Computed values

compound, space group, theory, remark, result
V3Mn6Zn2Cd, Cmmm, r2SCAN+rVV10, doubtful, density of states N(E) averaged over approximately E_F ± 0.4 eV 0.438 states/eV per atom; spin polarization near E_F 0.79 %; maximum spin magnetic moment on a single atom 3.629 μ_B
tetragonal Sr2Au2BiSb, "P-4m2, tetragonal", r2SCAN, -, density of states N(E) averaged over approximately E_F ± 0.4 eV 0.098 states/eV per atom; highest zone-center phonon frequency of the computed cell 145.8 1/cm; excess enthalpy over a mechanical mixture of F-43m SrAuBi and F-43m SrAuSb 1.919 meV per atom